First-principles data

[HSE06 ΔSCF on r²SCAN+rVV10 geometries] OH-terminated α-cristobalite SiO2(101) bearing 4.9 single Si–OH groups per square nanometer, C atom (in C6H18SbSi2Zn; bonded to 3 H and Si; one of 6 alike) of the adsorbed product of the step O-ZnCl* + Sb(SiMe3)3 → O-Zn(Sb(SiMe3)2)* + SiMe3Cl (earlier: ZnCl2 binds at O-H and loses Cl as HCl), θ = 0.61 nm⁻² (remark: its lab check passed, but had no case like this; the product may have lower forms; less sure, as electrons probably drifted into a level that the hole pulls down): EB(C 1s) (adsorbate-free surface E_vac = 0, calibrated to one experimental line) = 289.62 eV
[r²SCAN ΔSCF on r²SCAN+rVV10 geometries] bare monoclinic HfO2(001), C atom (bonded to 3 H and C; 2.1 Å above the adsorbate-free surface's top heavy atom; one of 2 alike) of intact adsorbed AlEt3, coverage 0.95 per nm² (remark: its lab check passed, but had no case like this; the surface is metastable, as it has a lower form; at best metastable, as a reacted form is lower): EB(C 1s) (adsorbate-free surface E_vac = 0, calibrated to one experimental line) = 289.76 eV